Relaxed structures from a DFT study of an O vacancy near the interface of Al2O3 on In0.5Ga0.5As(110)

They can include metastable forms and reference structures, such as a clean host or a free molecule. Learned potentials proposed many of the starting structures, and made any amorphous part.

A periodic cell (Al120As108Ga60H8In48O179), relaxed in HSE06:
523
Lattice="11.849 12.4576 0 -11.849 12.4576 0 0.4713 -0.3127 30.4117" pbc="T T T"
As 1.656 4.139 0.148
As 1.635 8.242 0.193
As 7.382 8.243 0.174
As -4.483 8.264 0.185
As 1.608 16.602 0.19
As 1.632 20.689 0.191
As -10.211 12.45 0.307
As 1.635 12.458 0.31
As -4.034 16.586 0.431
As 7.812 16.592 0.431
Ga 3.103 6.201 0.49
Ga 3.086 18.634 0.504
Ga -2.756 14.365 0.648
Ga 9.073 14.357 0.648
Ga -2.949 6.451 0.661
Ga -2.893 10.026 0.726
Ga 8.96 10.01 0.719
Ga -2.933 18.886 0.657
Ga -9.117 10.303 0.823
Ga 2.731 10.315 0.832
As -4.081 12.282 0.834
As 7.759 12.268 0.829
Ga -9.078 14.565 0.871
Ga 2.741 14.582 0.897
H -3.262 12.297 2.111
H 8.582 12.281 2.104
In 0.235 4.137 2.357
In 0.284 8.224 2.44
In 0.245 16.594 2.411
In 0.284 20.677 2.441
In -5.779 8.218 2.472
In 6.077 8.213 2.462
In -11.67 12.367 2.491
In 0.183 12.369 2.497
In -5.721 16.626 2.506
In 6.122 16.628 2.504
As -1.348 2.037 2.623
As -1.399 6.203 2.556
As 4.454 6.172 2.579
As -1.382 10.25 2.641
As -7.43 10.265 2.605
As 4.425 10.261 2.606
As -1.346 14.496 2.637
As -7.374 14.578 2.625
As 4.471 14.579 2.63
As 4.451 18.632 2.587
As -1.398 18.657 2.565
As -1.383 22.704 2.636
In -5.991 12.4 2.693
In 5.855 12.402 2.694
As 1.704 4.122 4.574
Ga -2.801 6.19 4.633
As -4.206 8.247 4.587
As 1.749 8.223 4.618
As 7.64 8.248 4.585
As -10.113 12.401 4.619
As 1.74 12.401 4.625
Ga -2.837 14.476 4.647
Ga 9.015 14.48 4.644
As -4.175 16.568 4.621
As 1.712 16.579 4.614
As 7.673 16.568 4.617
Ga -2.804 18.651 4.635
As 1.748 20.679 4.62
Ga 3.139 6.157 4.657
Ga -8.768 10.309 4.691
Ga -2.84 10.317 4.656
Ga 3.085 10.308 4.692
Ga 9.008 10.318 4.653
As -4.239 12.403 4.668
As 7.613 12.406 4.664
Ga -8.773 14.512 4.693
Ga 3.083 14.512 4.704
Ga 3.142 18.615 4.668
As -1.466 2.021 6.712
In 0.127 4.101 6.668
As -1.464 6.177 6.717
As 4.474 6.167 6.728
In -5.778 8.243 6.692
In 6.067 8.242 6.689
In 0.125 8.252 6.671
As -7.37 10.325 6.722
As -1.462 10.338 6.707
As 4.481 10.327 6.723
In -11.713 12.411 6.692
In 0.138 12.412 6.695
As -1.468 14.477 6.717
In -5.775 16.557 6.709
In 0.122 16.558 6.691
In 6.077 16.558 6.709
As -1.467 18.635 6.72
As 4.479 18.627 6.735
In 0.124 20.708 6.672
As -1.464 22.795 6.704
In -5.794 12.415 6.775
In 6.06 12.415 6.775
As -7.391 14.493 6.753
As 4.464 14.492 6.762
As 1.699 4.104 8.774
Ga -2.823 6.175 8.801
Ga 3.075 6.176 8.768
As -4.185 8.253 8.775
As 1.709 8.257 8.758
As 7.66 8.252 8.773
Ga -8.763 10.325 8.765
Ga -2.827 10.336 8.775
Ga 3.086 10.327 8.766
Ga 9.021 10.335 8.773
As -10.131 12.406 8.78
As -4.196 12.414 8.838
As 1.719 12.408 8.784
As 7.657 12.414 8.838
Ga -8.775 14.492 8.821
Ga -2.823 14.482 8.803
Ga 3.077 14.493 8.827
Ga 9.029 14.483 8.799
As -4.193 16.554 8.8
As 1.701 16.561 8.789
As 7.659 16.554 8.799
Ga -2.827 18.633 8.802
Ga 3.076 18.634 8.772
As 1.708 20.713 8.758
As 4.464 6.173 10.81
In -5.79 8.242 10.847
In 6.057 8.242 10.846
As -7.363 10.33 10.794
As -1.479 10.339 10.841
As 4.486 10.332 10.796
As 4.467 18.631 10.812
As -1.48 22.795 10.839
In 0.132 -0.047 10.868
As -1.469 2.03 10.881
In 0.135 4.095 10.884
As -1.459 6.176 10.883
In 0.13 8.265 10.852
In -5.809 12.43 10.909
In 0.132 12.412 10.871
In 6.042 12.43 10.908
As -7.41 14.49 10.903
As -1.471 14.488 10.885
As 4.442 14.49 10.907
In -5.798 16.553 10.875
In 0.133 16.553 10.893
In 6.053 16.553 10.875
As -1.462 18.633 10.885
In 0.129 20.721 10.852
Ga -2.932 10.358 12.849
Ga 8.916 10.356 12.847
As 1.765 4.099 12.947
Ga -2.85 6.175 12.947
Ga 3.112 6.181 12.865
As 1.757 8.267 12.9
Ga -8.686 10.329 12.864
Ga 3.162 10.33 12.865
As -10.097 12.376 12.934
As 1.752 12.378 12.937
Ga -2.868 14.491 12.949
Ga 8.983 14.491 12.945
Ga -2.853 18.633 12.949
Ga 3.114 18.639 12.865
As 1.757 20.723 12.9
As -4.237 8.235 12.952
As 7.609 8.235 12.953
As -4.264 12.45 13.014
As 7.586 12.45 13.013
Ga -8.737 14.463 13.014
Ga 3.113 14.464 13.016
As -4.244 16.572 12.988
As 1.766 16.558 12.952
As 7.607 16.572 12.987
As -1.388 2.06 14.943
In 0.099 8.332 14.93
As -1.578 10.299 14.86
As -7.265 10.401 14.879
As 4.581 10.402 14.881
In 0.001 12.354 14.881
In 11.851 12.351 14.879
As -1.39 14.52 14.948
In 0.096 20.787 14.928
As -1.579 22.755 14.858
In 0.194 4.113 15.03
As -1.414 6.182 14.986
As 4.377 6.173 14.98
In -5.844 8.223 15.041
In 6.001 8.223 15.042
In 0.193 16.571 15.032
As -1.417 18.638 14.988
As 4.38 18.632 14.977
In -5.857 16.552 15.083
In 5.992 16.551 15.081
As -7.395 14.463 15.153
As 4.454 14.462 15.154
In -5.611 12.461 15.312
In 6.237 12.461 15.31
Ga 2.606 6.455 16.697
Ga -8.832 10.3 16.735
Ga 3.017 10.307 16.739
Ga 2.607 18.909 16.69
Ga -2.913 10.287 16.935
Ga 8.932 10.282 16.931
As -10.229 12.367 16.921
As 1.615 12.371 16.927
As -3.961 16.342 16.949
As 7.89 16.34 16.944
Ga -2.835 6.059 16.998
Ga -9.046 14.49 17.024
Ga 2.8 14.491 17.023
Ga -2.837 18.517 17
As 1.37 8.486 17.141
As 1.369 20.939 17.137
As -4.274 8.096 17.169
As 7.57 8.094 17.172
Ga -2.322 14.309 17.235
Ga 9.524 14.301 17.226
As 1.48 4.253 17.325
As 1.481 16.712 17.323
As -4.028 12.469 17.442
As 7.819 12.465 17.44
H -7.884 10.399 18.005
H 3.968 10.41 18.007
H 7.119 16.447 18.241
H -4.737 16.452 18.243
O 3.577 6.632 18.336
O -1.518 9.983 18.303
O 3.582 19.089 18.327
O -1.523 22.429 18.298
O -1.096 2.783 18.434
O -1.09 15.252 18.443
O -1.894 5.532 18.842
O -1.895 17.994 18.848
O -8.459 13.906 18.903
O 3.387 13.908 18.904
Al -0.557 4.391 19.05
O -1.402 12.914 19.09
O 10.455 12.903 19.075
O -6.873 16.514 19.149
O 4.981 16.509 19.142
Al -0.55 16.862 19.064
Al -0.869 11.332 19.229
Al 10.982 11.321 19.219
Al -9.756 12.591 19.289
Al 2.089 12.599 19.297
Al 3.787 5.278 19.41
Al 3.797 17.736 19.4
Al 3.855 7.844 19.579
Al -4.809 8.44 19.617
Al 7.032 8.437 19.622
O -6.686 9.02 19.581
O 5.158 9.02 19.585
Al 3.862 20.3 19.57
Al -2.112 9.097 19.738
O -3.802 9.867 19.695
O 8.04 9.864 19.695
O 0.791 11.176 19.742
Al -2.12 21.55 19.734
O 0.793 23.619 19.732
Al -0.705 1.794 19.95
O -3.087 7.653 19.871
O -3.096 20.108 19.881
Al -0.71 14.263 19.959
Al -7.837 15.134 20
Al 4.013 15.135 19.999
O -5.587 11.558 20.074
O 6.26 11.559 20.074
O 2.773 4.077 20.237
Al -2.85 6.019 20.249
O 2.778 16.539 20.229
O 1.092 1.352 20.268
Al -6.997 10.604 20.334
Al 4.849 10.607 20.335
O -8.652 11.27 20.252
O 3.195 11.276 20.256
O 1.087 13.824 20.275
Al -2.857 18.473 20.253
O 2.296 20.816 20.343
O 0.728 5.715 20.436
O 2.295 8.368 20.352
O -5.924 14.748 20.43
O 5.925 14.749 20.434
Al -5.62 16.465 20.411
Al 6.235 16.465 20.402
O 0.716 18.161 20.416
O -4.503 5.374 20.532
O 4.516 6.496 20.524
Al 1.885 10.106 20.543
O -4.508 17.829 20.541
O 4.529 18.953 20.512
Al 1.888 22.555 20.536
O -0.923 3.596 20.712
O -0.567 8.533 20.683
O -0.934 16.056 20.723
O -0.573 20.979 20.676
O -1.785 10.723 20.782
O 10.063 10.716 20.775
Al -3.755 11.19 20.777
Al 8.091 11.189 20.773
Al -5.546 13.122 20.769
Al 6.306 13.123 20.77
Al 0.79 7.396 20.914
Al 0.788 19.846 20.894
O -3.819 12.97 21.127
O 8.033 12.97 21.124
O -5.152 7.942 21.39
O 6.688 7.938 21.395
Al 1.657 4.616 21.496
Al 1.663 17.08 21.486
Al 5.925 6.315 21.61
Al 5.937 18.775 21.599
O -1.192 13.67 21.716
O 10.661 13.655 21.699
O -8.317 14.594 21.681
O 3.526 14.598 21.679
Al 1.839 1.784 21.793
Al 1.829 14.26 21.8
O -2.021 5.923 21.868
O -6.413 16.957 21.925
O 5.444 16.959 21.916
O -2.023 18.372 21.873
Al -0.67 9.944 21.987
Al -0.67 22.394 21.977
O -6.878 10.172 22.106
O 4.971 10.179 22.108
O -6.631 12.856 22.078
O 5.221 12.86 22.081
Al -1.633 4.188 22.231
O 1.186 9.958 22.16
Al -2.854 13.858 22.242
Al 9.005 13.858 22.237
Al -1.657 16.635 22.237
O 1.186 22.406 22.152
O -4.099 10.475 22.405
O 7.747 10.475 22.403
O 1.124 3.199 22.518
Al -5.399 9.246 22.549
O 1.121 15.682 22.531
Al 6.445 9.247 22.55
O -3.128 15.59 22.612
O 8.741 15.592 22.608
O 2.615 5.43 22.73
O 0.567 7.083 22.725
O 2.633 17.899 22.703
O 0.568 19.523 22.707
Al -1.222 7.147 23.004
O -10.445 12.958 22.963
O 1.394 12.983 22.974
Al -7.045 14.415 23
Al 4.808 14.42 22.99
Al -1.219 19.606 22.99
Al -0.401 12.891 23.085
Al 11.457 12.873 23.061
O 5.183 6.586 23.177
O -1.428 8.876 23.194
Al -7.104 11.591 23.237
Al 4.746 11.597 23.242
O 5.196 19.047 23.166
O -1.429 21.33 23.185
Al 4.312 5.021 23.345
O -0.808 11.243 23.308
O 11.038 11.232 23.297
Al 4.324 17.483 23.331
O -0.725 4.376 23.72
Al 1.956 9.657 23.723
O -2.911 12.883 23.719
O 8.935 12.884 23.715
Al 1.958 22.115 23.717
O 2.881 8.175 23.836
O -0.77 16.802 23.759
O 2.888 20.636 23.82
Al 1.955 6.613 23.922
O -5.418 14.405 23.888
O 6.44 14.415 23.885
Al 1.972 19.071 23.897
Al -3.905 11.379 23.961
Al 7.947 11.378 23.956
O -7.585 15.863 24.047
O 4.266 15.865 24.03
O -8.653 10.89 24.134
O 3.201 10.889 24.131
Al -4.281 15.741 24.115
Al 7.591 15.746 24.109
O -5.717 8.722 24.181
O 6.127 8.723 24.181
O -5.606 11.674 24.185
O 6.246 11.685 24.189
O -7.77 13.18 24.166
O 4.069 13.198 24.162
Al 0.458 2.987 24.298
Al 0.45 15.49 24.325
O -0.675 1.55 24.372
Al 4.515 7.641 24.405
O -0.676 14.031 24.401
Al 4.523 20.101 24.396
Al -9.515 13.018 24.488
Al 2.331 13.028 24.487
O -1.734 6.699 24.62
Al -1.136 10.038 24.605
O -1.713 19.162 24.612
Al -1.137 22.488 24.598
O -4.947 17.192 24.663
O 6.92 17.195 24.656
O 3.587 6.02 24.913
O 0.69 9.682 24.918
O 3.595 18.486 24.895
O 0.69 22.132 24.91
O 2.053 2.233 24.96
O -2.986 10.274 24.961
O 8.864 10.27 24.956
O 2.044 14.7 25.005
Al -2.369 13.728 25.234
Al 9.5 13.729 25.227
Al -0.606 17.787 25.246
Al -0.622 5.328 25.26
Al -5.874 13.101 25.276
Al 6.007 13.122 25.269
O 0.896 6.39 25.393
O -3.062 15.358 25.356
O 8.81 15.363 25.351
O 0.908 18.835 25.364
Al -8.166 15.239 25.58
Al 3.718 15.241 25.572
O 0.235 3.834 25.856
Al -5.303 8.491 25.898
Al 6.545 8.489 25.896
Al -8.534 11.029 25.974
Al 3.315 11.027 25.97
O 2.034 12.245 26.019
O -9.807 12.252 26.038
O -4.151 12.904 25.952
O 7.716 12.913 25.955
O -4.334 6.994 26.074
O -7.035 8.16 26.117
O 4.813 8.164 26.122
O -4.331 19.449 26.06
Al -2.582 19.461 26.137
Al -2.585 7.018 26.153
O -6.923 11.465 26.298
O 4.922 11.46 26.303
O -6.847 14.252 26.341
O 5.026 14.255 26.335
Al 6.839 17.749 26.287
Al -5.018 17.754 26.291
O -1.081 10.311 26.379
O -1.08 22.751 26.374
Al 3.766 5.608 26.644
Al 3.764 18.053 26.626
O 2.983 3.982 26.738
O 2.961 16.448 26.667
O -1.67 18.052 26.721
O -1.661 5.635 26.755
O 2.516 9.709 26.82
Al 0.651 9.946 26.771
Al -2.871 10.089 26.784
Al 8.98 10.076 26.78
O 2.517 22.161 26.814
Al 0.652 22.388 26.764
O -4.72 9.805 26.914
O 7.133 9.799 26.914
O -1.804 13.849 26.884
O 10.079 13.862 26.876
Al 1.209 16.087 26.854
O 5.356 5.442 27.079
Al 1.171 6.813 27.139
O 5.353 17.864 27.06
Al 1.179 19.247 27.115
Al -2.906 15.489 27.157
Al 8.974 15.492 27.154
Al 1.312 3.661 27.253
O -2.405 8.359 27.275
O -2.4 20.796 27.266
O 2.887 6.962 27.43
O 2.889 19.407 27.421
Al 3.73 8.562 27.51
O -4.151 16.747 27.49
O 7.717 16.745 27.483
Al 3.729 21.011 27.503
O 0.296 8.273 27.58
O 0.302 20.705 27.561
Al -6.099 10.721 27.679
Al 5.752 10.72 27.677
Al -3.937 12.784 27.716
Al 7.914 12.782 27.719
O 0.903 14.453 27.691
O 0.938 1.965 27.817
Al -10.098 12.765 27.824
Al 1.737 12.804 27.772
O 0.715 17.644 27.788
O 0.733 5.264 27.944
O 0.496 11.468 27.947
O 9.068 11.449 27.967
O -2.783 11.456 27.977
O 0.496 23.898 27.952
Al -6.897 13.65 28.083
Al 4.948 13.653 28.079
Al -0.77 1.842 28.236
O -8.46 12.981 28.235
O 3.367 13.018 28.214
Al -0.77 14.311 28.216
O -1.452 3.494 28.307
Al -1.002 5.198 28.341
O -5.574 12.317 28.292
O 6.275 12.319 28.288
O -3.841 14.43 28.273
O 8.037 14.429 28.271
O -1.478 15.944 28.285
Al -0.983 17.627 28.308
O -7.116 9.568 28.462
O 4.739 9.569 28.469
Al -1.191 8.247 28.612
Al -1.181 20.682 28.6
Al -1.128 11.48 28.771
Al 10.718 11.462 28.769
Al -4.921 15.758 28.865
Al 6.945 15.754 28.855
O -6.439 15.006 29.036
O 5.427 15.005 29.024
O -1.344 6.596 29.338
O -1.31 19.022 29.31
O -1.267 9.809 29.475
O 10.693 13.146 29.488
O -1.141 13.169 29.485
O -1.268 22.245 29.464
H 4.649 5.895 29.751
H 4.63 18.324 29.763
